First-principles data

Within DD-RSH-CAM with spin-orbit coupling, yttrium zinc phosphide (YZn3P3) [P6_3/mmc, no. 194] is found to have a theoretical difference between the lowest direct and fundamental band gaps (E_dir − Eg) in DD-RSH-CAM of 1.21 eV.

ruthenium tungsten selenide (RuW17Se36) [Amm2, no. 38] (spin polarization neglected) was studied in HSE06+D3, where its cell volume per atom equals 18.9 Å3/atom.

Within hybrid DFT (HSE06), strontium lanthanum iron oxide (SrLaFeO4) [I4mm, no. 107] is found to have a formation energy of -2.75 eV per atom.

Within DFT (r2SCAN), vanadium tetraphosphide [C2/c, no. 15] is found to have a cell volume per atom of 16.6 Å3/atom.

strontium digallide(11-22) surface [P6/mmm, no. 191] was studied in r2SCAN+rVV10, where its surface energy equals 1.07 J m-2.

Within optB86b-vdW, tantalum selenide (Ta2Se) [P4/nmm, no. 129] is found to have a formation energy of -0.46 eV per atom.

The (110) surface plane of La-Pd-Cu compound La2Pd5Cu5 [Cmmm, no. 65] was studied in DFT (r2SCAN), where its surface energy equals 1.46 J m-2.

Within DFT (r2SCAN), the Zr-Tc-In compound Zr2TcIn [Fm-3m, no. 225] is found to have a mean specific surface energy of the Wulff polyhedron of 1.50 J m-2, a degree of flatness of the equilibrium particle shape of 1, an elongation of the crystal's equilibrium form of 1, a Wulff shape sphericity Ψ of 0.95 and an E_f of a 5 nm nanoparticle of -0.070 eV per atom.

Within DD-r2SCANH with spin-orbit coupling, α-quartz germanium dioxide is found to have an offset of the lowest direct gap above the band gap computed with DD-r²SCANH of 0.05 eV.

In the lab, CuGaTe2 (I-42d) shows a band gap of 1.23 eV (chalcopyrite). Within r2SCAN+rVV10, chalcopyrite copper gallium telluride is found to have a theoretical lowest direct bandgap of 0.79 eV.

Within r2SCAN+U, double perovskite Sr2CoNbO6 [Fm-3m, no. 225] is found to have a volumetric mass density of 5.99 g cm⁻³ and an energy relative to the most stable decomposition products of -18 meV atom⁻¹.

A dilute Sb impurity in hafnium zirconium carbide (Hf3ZrC2) [R-3m, no. 166] was studied in DFT (r2SCAN), where its ΔH_sol(Sb on C site) equals 2.19 eV, its enthalpy of solution of Sb substituting for C at the solubility limit equals 4.48 eV and its relaxation volume of Sb on the C site equals 20.9 Å3.

Within DFT (r2SCAN), the Zr-Pd-Cd compound Zr2Pd3Cd [P4mm, no. 99] is found to have a formation energy of -0.66 eV per atom.

Within r2SCAN+rVV10, palladium(II) selenide [P4_2/m, no. 84] (face: (1 1 0), rich: Se) is found to have a γ_(110) (most stable termination, Se-rich limit) of 0.64 J m-2.

hafnium germanate [I4_1/a, no. 88] was studied in r2SCAN+rVV10, where its theoretical lowest direct bandgap equals 5.15 eV.

Cu16Cd8Sn7GeTe32 [I-42m, no. 121] was studied in r2SCAN+rVV10, where its cell volume per atom equals 29.6 Å3/atom.